crystal, symmetry, theory, volume per atom [A^3/atom]
Cu2AgTaS2Te2, "P2, No. 3", DFT-LDA, 23.4